We ran r²SCAN on Ru$_{5}$Ir$_{3}$ intermetallic [Pmm2] and found that its average net Bader charge per Ru atom is 0.10 e and its average net Bader charge per Ir atom is -0.17 e.
When Zn$_{4}$B$_{6}$O$_{13}$ [I$\bar{4}$3m] is calculated with r²SCAN, the average net Bader charge per Zn atom is 1.36 e, the average net Bader charge per B atom is 2.44 e and the average net Bader charge per O atom is -1.55 e.
We ran r²SCAN on Ti$_{3}$NiZn$_{2}$ intermetallic [P4/mmm] and found that its average net Bader charge per Ti atom is 1.17 e, its average net Bader charge per Ni atom is -1.38 e and its average net Bader charge per Zn atom is -1.06 e.
We ran r²SCAN on Sc2MgPt2 [Immm] and found that its average net Bader charge per Sc atom is 1.60 e, its average net Bader charge per Mg atom is 1.51 e and its average net Bader charge per Pt atom is -2.36 e.